Computed values

## (111)-oriented GaPu3 surface in Pm-3m, 10.3 Å thick film
PET-OMat-S (machine-learned potential) results
remark: not the ground state
surface formation energy: 0.92 J/m²

## TiP2S6 in R3, neutral S vacancy (site 1 of 2), 36-atom cell
GGA-PBEsol results
computed widest gap in the density of states around E_F: 1.002 eV
computed HOMO-LUMO energy gap ΔE_HL: 1.002 eV